DFT results

| compound | theory | shortest interfacial Ta–N bond, adsorbate Ta to surface N [Å] | shortest Ta(adsorbate)–Ta(surface) bond length [Å] | Ta–C bond length in the adsorbate [Å] | maximum C–H bond distance in the adsorbate [Å] |
|---|---|---|---|---|---|
| Ta(CH3)_ad on N-term. ε-TaN(10-11) | rev-vdW-DF2 | 1.98 | 2.81 | 2.16 | 1.11 |